formula, space group, theory, bulk modulus [GPa]
SnRaCl6, R-3, DFT (r2SCAN), 24